We ran the mean of r2SCAN and BEEF-vdW on oxygen on the (111) face of rhodium after a 30-langmuir dose of O2 at 400 K and found that its adsorption energy of the last O atoms added is -1.39 eV and its average oxygen chemisorption energy is -1.73 eV.
When oxygen on a monolayer of Pd on Ru(0001), after 3 L of O2 at 350 K is calculated with PET-MAD (a learned potential), the adsorption energy of the last O atoms added is -1.04 eV and the average oxygen chemisorption energy is -1.40 eV.
When oxygen on the Pt(111)-supported Rh monolayer following 3 L O2 exposure at 350 K is calculated with the mean of r2SCAN and BEEF-vdW, the adsorption energy of the last O atoms added is -1.99 eV and the average oxygen chemisorption energy is -2.44 eV.
When oxygen on the (0001) face of zirconium after a 42-langmuir dose of O2 at 300 K is calculated with BEEF-vdW (VASP, lattice side: 96, runs: 32), the adsorption energy of the last O atoms added is -4.60 eV and the average oxygen chemisorption energy is -5.37 eV.
When oxygen on the Au(111)-supported Pd monolayer following 10 L O2 exposure at 450 K is calculated with r2SCAN (VASP), the adsorption energy of the last O atoms added is -1.59 eV and the average oxygen chemisorption energy is -1.54 eV.
We ran BEEF-vdW (VASP) on oxygen on the (110) face of niobium after a 1.23-langmuir dose of O2 at 350 K and found that its adsorption energy of the last O atoms added is -4.54 eV and its average oxygen chemisorption energy is -4.58 eV.
We ran r2SCAN (VASP) on oxygen on the Ru(0001)-supported Pt monolayer following 1 L O2 exposure at 450 K and found that its adsorption energy of the last O atoms added is -0.43 eV and its average oxygen chemisorption energy is -0.37 eV.
When oxygen on the (110) face of vanadium after a 1000-langmuir dose of O2 at 250 K is calculated with PET-MAD (a learned potential), the adsorption energy of the last O atoms added is -3.83 eV and the average oxygen chemisorption energy is -5.56 eV.
When oxygen on the (110) face of tantalum after a 100-langmuir dose of O2 at 400 K is calculated with the mean of r2SCAN and BEEF-vdW (remark: a saddle wasn't confirmed), the adsorption energy of the last O atoms added is -3.79 eV and the average oxygen chemisorption energy is -4.52 eV.
We ran BEEF-vdW (VASP) on oxygen on the (0001) face of titanium after a 4.33-langmuir dose of O2 at 450 K and found that its adsorption energy of the last O atoms added is -5.50 eV and its average oxygen chemisorption energy is -5.66 eV.
When oxygen on a monolayer of Rh on Ir(111), after 720 L of O2 at 600 K is calculated with r2SCAN (VASP, hop ceiling: 3), the adsorption energy of the last O atoms added is -1.19 eV and the average oxygen chemisorption energy is -1.80 eV.
We ran the mean of r2SCAN and BEEF-vdW on O on the Ru(0001) surface under +2% strain following a 3 L O2 exposure at 400 K and found that its adsorption energy of the last O atoms added is -2.98 eV and its average oxygen chemisorption energy is -2.95 eV.